Computed values

Ba2Br2O2Zn (space group #139) by DFT (r2SCAN) -> G 24 GPa, modulus of elasticity 61 GPa
ErIrRhSi2 (space group #129) by DFT (PBE) -> G 56.8 GPa, modulus of elasticity 154 GPa
GdMg8 (space group P-3m1) by DFT (PBE) -> G 15 GPa, modulus of elasticity 39 GPa
Ni5CuSiAs2 (space group Amm2) by DFT (r2SCAN) -> G 36 GPa, modulus of elasticity 100 GPa
AuI3Tl (space group #14) by r²SCAN+rVV10 -> G 8 GPa, modulus of elasticity 20 GPa
FePTa (space group #216) by DFT (r2SCAN) -> G 119.1 GPa, modulus of elasticity 306 GPa
Bi4Pd5 (space group #25) by DFT (r2SCAN) -> G 23 GPa, modulus of elasticity 64 GPa
cobaltite (cobalt arsenic sulfide) by DFT (PBE) -> G 108 GPa, modulus of elasticity 256 GPa